Computed values

Task: estimate the r2SCAN meta-GGA result for NaAgC2 [P4/mmm].
Answer: electron band mass 0.36 m_0